Compound, Case, Functional, Remark, Result
polar orthorhombic (Pca21) Hf0.5Zr0.5O2 with Ce on 6.25% of the cation sites, "(001) film at -1% biaxial strain, one quasi-random Hf15Zr15Ce2O64 cell", LDA, not checked against measurements, lattice constant a 5.163 Å; lattice constant b 4.974 Å; lattice constant c 5.080 Å
AlHCl2 adsorbed on Al-terminated Al3Ta(110), -, optB88-vdW//rev-vdW-DF2, the same calculation in rev-vdW-DF2 missed its lab check, "adsorption energy (negative if bound) -2.14 eV; formation energy (against Al(s), HCl(g) and H2(g)) -4.05 eV"